[scalar-relativistic PBE0] pair of neutral Ca and In atoms in vacuum, lowest electronic state found, relative to the separate atoms (remark: not checked against measurements): interaction energy (0.25 Å apart) = 10129.5 eV, interaction energy (0.3 Å apart) = 6695.4 eV, interaction energy (0.35 Å apart) = 4510.3 eV, interaction energy (0.4 Å apart) = 3165.9 eV, interaction energy (0.45 Å apart) = 2296.0 eV, interaction energy (0.5 Å apart) = 1712.7 eV
[ωB97M-V//ωB97X-D3(BJ)] gaseous RhOI2, name: diiodooxorhodium: change in the cation's energy on relaxing from the neutral's geometry (the cation is rearranged) = -0.37 eV
[PBEsol ΔSCF on r²SCAN+rVV10 geometries] pristine rhodium (111) substrate, Cl atom (bonded to 3 Rh of the surface) of reacted NbCl5 (split into Cl4Nb (on Rh) and Cl (on Rh)), coverage 1.01 per nm² (remark: not checked against measurements; other products may be lower): core-level Cl 2p3/2 binding-energy shift (relative to Cl bonded to Nb in gaseous NbCl5, the mean over its unlike such atoms, after adding the adsorbate-free surface's work function) = -1.82 eV
[r²SCAN on r²SCAN+rVV10 geometries] pristine molybdenum (110) substrate, C atom (in CH3; bonded to 3 H, and to 3 Mo of the surface; one of 2 alike) of reacted InMe3 (split into CH3In (on Mo) and 2 × CH3 (on Mo)), coverage 0.89 per nm² (remark: other products may be lower): Bader charge of C (ground state) = -0.63 e, Bader charge of C (with the core hole, counting its charge) = -1.28 e, adsorbate's gain of Bader electrons with the core hole (which overstates the charge transfer) = 0.62
[HISS] oxygen vacancy near the a-Al2O3/a-InGaZnO4 interface, 6.6 Å into the amorphous InGaZnO4 from interface 2, total charge +2, reaction: H in the O vacancy + H on a nearby anion → the vacancy + H2 (remark: one path at one site in one model; the reactants have a lower arrangement; not checked against measurements): forward barrier = 0.48 eV, reaction energy (final less initial state) = -0.48 eV
[ωB97X-D3(BJ)] gaseous VO(OMe)2, name: dimethoxooxovanadium: shortest V-O distance (center to ligand) = 1.571 Å, longest V-O distance (center to ligand) = 1.769 Å, smallest O-V-O angle = 119 degrees, largest O-V-O angle = 122 degrees
[rev-vdW-DF2] Hf_Pd in Pd(111) (site depth 2.3 Å) (remark: this method missed its lab check on pure metals): substitution energy (Hf taken from solid Hf, Pd returned to solid Pd) = -4.54 eV, segregation energy (from the like site 4.5 Å deep, negative if this site is favored) = -0.33 eV
[PBE0-D3(BJ) on r²SCAN+rVV10 geometries] a-HfSiO4, reaction Si-O + H2O → Si-OH + H-O of one molecule with one Si-O bond, at one 1.59 Å bond picked for a low transition state, with the attacked Si bonded to 4 O, and the leaving O to 1 Si and 1 Hf at an angle of 117° to the bond (remark: barely checked against measurements; a learned potential made the glass; other bonds change too; probably about 0.2 eV too low, to judge by coupled cluster on molecules; the search is unsure in glasses with a metal; the attacked bond doesn't fully break): transition-state energy (relative to the free gas and the empty glass) = -0.33 eV
[optB88-vdW//rev-vdW-DF2] SiHOC(CH3)(CHC(CH3)(O))* → acac* + SiH* on the Si-terminated (011) surface of MnP-type RhSi (b < a < c), acac: acetylacetonate (remark: not checked against measurements): reaction energy (each species adsorbed separately) = 1.06 eV
[one-shot HSE06 on r²SCAN+rVV10 orbitals and geometries] freestanding (111)-oriented Hf0.5Zr0.5O2 thin film 5 cation layers thick, cut from the ferroelectric orthorhombic Pca2_1 phase, polar axis c, Hf and Zr in alternate planes, at -3% biaxial strain, with 1 × (OH⁻ added on the positive face and H⁺ added on the negative face) per 43 Å² cell (remark: not checked against measurements; sensitive to the arrangement of H; the k-mesh can miss a band edge): ionisation energy (polarization's positive face) = 7.35 eV, ionisation energy (polarization's negative face) = 7.28 eV, electron affinity (polarization's positive face) = 1.68 eV, electron affinity (polarization's negative face) = 1.62 eV, calculated band gap (counting any surface states) = 5.66 eV
[r²SCAN ΔSCF on r²SCAN+rVV10 geometries] am-Al2O3 with a surface OH concentration of 7.2 per nm², O atom (in CHO2; bonded to C; accepting an H bond from O) of reacted HCOOH (split into CHO2 (on Al) and H (on O)), coverage 0.90 per nm² (remark: one small patch, and a learned potential made the glass; the surface is metastable, as it has a lower form; other products may be lower): core-level O 1s binding energy (from the vacuum level of the adsorbate-free surface, calibrated to one measured line) = 537.60 eV, core-level O 1s binding-energy shift (relative to the substrate's own line) = 1.57 eV, initial-state part of the O 1s shift (relative to the substrate's own line) = 0.87 eV, final-state (screening) part of the O 1s shift (relative to the substrate's own line) = 0.70 eV
[PBEsol on HSE06 geometries] monoclinic HfO2, Al(Hf) defect, charge +1, spin 1, about C1 symmetry (remark: a lower, rearranged state exists): net spin on all the Al atoms = -0.01 electrons, net spin on all the Hf atoms = -0.06 electrons, net spin on all the O atoms = 2.06 electrons
[r²SCAN] indium zinc oxide (amorphous, 1 In per 1 Zn), O atom (bonded to 2 In and 1 Zn; 3.24 Å from the defect) at interstitial H (charge +1; as a hydroxyl; nearest metals Zn at 2.4 Å, In at 2.5 Å, Zn at 2.6 Å, In at 2.7 Å and Zn at 2.7 Å) (remark: such values missed their lab check; a learned potential made the glass; includes a lasting rearrangement of the glass): quadrupole coupling C_Q of ¹⁷O = 4.28 MHz, field-gradient asymmetry η = 0.43
[PBE0-D3(BJ)//ωB97X-D3(BJ)] gaseous PdCl2, name: palladium dichloride (remark: the singlet is spin-contaminated, so the true gap is probably about twice this): electronic energy of the singlet relative to the triplet = 0.14 eV
[B2GP-PLYP-D3(BJ)//ωB97X-D3(BJ)] gaseous MoClBr4, name: tetrabromochloromolybdenum (remark: not checked against measurements; a ground state's spin is unsure): adiabatic ionization energy = 8.44 eV
[ωB97M-V/SMD//B3LYP-D4 with 12 explicit outer waters] ligand exchange [Ti(OH)4(H2O)2] + C2H4O3 → [Ti(C2H3O3)(OH)3(H2O)] + 2 H2O in water, ligand, in any protonation state: glycolate (remark: not checked against measurements, and ωB97M-V/SMD's mean absolute error on binding constants is 1.8 log units): log10 of the equilibrium constant at 25 °C = 11.8, standard Gibbs energy of reaction at 25 °C = -67.2 kJ/mol
[transition-state theory with Eckart tunneling on ωB97M-V//ωB97X-D3(BJ)] protonolysis channel of the gas-phase NbF5 + CH3CH(CH3)OH reaction leading to Nb(CH3CH(CH3)O)F4 + HF (remark: this method missed its lab check on rates; overstated, as the saddle lies below the reactants): log10 of the reaction probability per collision (100 °C, high-pressure limit) = -4.6, log10 of the reaction probability per collision (200 °C, high-pressure limit) = -4.9, log10 of the reaction probability per collision (300 °C, high-pressure limit) = -5.0, log10 of the reaction probability per collision (400 °C, high-pressure limit) = -5.1
[PBEsol on r²SCAN+rVV10 geometries] rutile TiO2 with 2 Ti replaced by B and 1 oxygen vacancy in a supercell of 16 formula units, lowest arrangement found, stress-free, space group P1, the ideal rutile cell's axes a ≤ b (remark: not checked against measurements): mean Born effective charge of Ti along a = 5.81 e, mean Born effective charge of Ti along b = 5.92 e, mean Born effective charge of Ti along c = 6.62 e, mean Born effective charge of B along a = 2.41 e, mean Born effective charge of B along b = 2.34 e, mean Born effective charge of B along c = 3.87 e
[r²SCAN] Cr-substituted polar orthorhombic Hf0.5Zr0.5O2 with Cr on 6.25% of cation sites and 1.56% of the O sites vacant to compensate it, stress-free, one quasi-random Hf15Zr15Cr2O63 cell, single domain, axis 1 the long one and 3 along the polarization as counted from fluorite (remark: not checked against measurements): piezoelectric constant e33 = -1.49 C/m², piezoelectric constant e31 = -1.59 C/m², piezoelectric constant e32 = -1.40 C/m², piezoelectric constant e15 = -0.27 C/m², piezoelectric constant e24 = 0.59 C/m²
[r²SCAN+rVV10] hydrogenated amorphous SiCN with 39 atomic percent hydrogen (simulated as Si36N22C28H54), reaction Si-N + NH3 → Si-NH2 + H-N of one molecule with one Si-N bond, at one 1.79 Å bond picked for a low product, with the attacked Si bonded to 4 N, and the leaving N to 3 Si at angles of 112° and 127° to the bond, in the product (remark: the glass is a bond-switching model): distance from the attacked Si to the leaving N = 3.32 Å, distance from the attacked Si to the molecule's N = 1.72 Å, distance from the molecule's N to the transferred H = 3.99 Å, distance from the leaving N to the transferred H = 1.02 Å
[CCSD(T)//ωB97X-D3(BJ)] the gas-phase dissociative electron attachment e⁻ + InMe(OAc) → InMe⁻ + OAc (remark: not checked against measurements): thermochemical threshold energy at 0 K = 2.78 eV
[r²SCAN] Ni-doped Σ3 (112)[1-10] symmetric tilt grain boundary of fcc Cu, substituting on the most open Cu site, one solute atom per 0.63 nm² (remark: this method missed its lab check): segregation energy from a substitutional site in bulk Cu (negative if bound) = 0.09 eV
[r²SCAN] chlorine interstitial (Cl_i) in a-In-Ga-Zn-O with In:Ga:Zn = 1:3:2, at a site where it rests at charge -1 as a chloride ion, with Cl bonded to Ga at 2.39 Å, Zn at 2.49 Å, Zn at 2.64 Å, Fermi level at the conduction band minimum, against ½Cl2 (remark: a learned potential made the glass; not checked against measurements; one site in one model): formation energy (charge -1) = -1.18 eV
[LAK on r²SCAN geometries] amorphous In-Zn oxide (In:Zn = 1:3), O atom (bonded to 1 In and 3 Zn at 1.91 to 2.11 Å), defect-free, quenched sample 4 (remark: such values missed their lab check; a learned potential made the glass): quadrupole coupling C_Q of ¹⁷O = -1.15 MHz